When orthorhombic perchlorate of potash (Pnma) is calculated with DFT-r2SCAN, the magnetization M is 0.00 μ_B/atom.

We ran DFT-HSE06 on orthorhombic La2Te2S (Cmc21) and found that its magnetization M is 0.00 μ_B/atom.

We ran DFT-r2SCAN on tetragonal NdZnAsO (P4/nmm) (remark: 4f moments left out) and found that its magnetization M is 0.00 μ_B/atom.

We ran DFT-r2SCAN on HfTa2B4 (Immm) and found that its magnetization M is 0.00 μ_B/atom.

We ran vdW-DF-cx on rhombohedral Ge2Se3 (R-3m) and found that its magnetization M is 0.00 μ_B/atom.

When Ti3SbN (Imma) is calculated with DFT-r2SCAN, the magnetization M is 0.00 μ_B/atom.

When FeCoGe2 (P21) is calculated with DFT-r2SCAN, the magnetization M is 0.00 μ_B/atom.

When tetragonal TiV3 (P4/nmm) is calculated with revTPSS, the magnetization M is 0.00 μ_B/atom.

When rhombohedral BiNi2ScO6 (R3) is calculated with DFT-r2SCAN, the magnetization M is 0.00 μ_B/atom.

When monoclinic SiPN3 (P21) is calculated with r2SCAN+rVV10, the magnetization M is 0.00 μ_B/atom.

We ran DFT-r2SCAN on CaFe2O4-type NaTi2O4 (remark: the magnetic order is undecided) and found that its magnetization M is 0.14 μ_B/atom.

We ran DFT-r2SCAN on CaAl2Si2 (P-3m1) and found that its magnetization M is 0.00 μ_B/atom.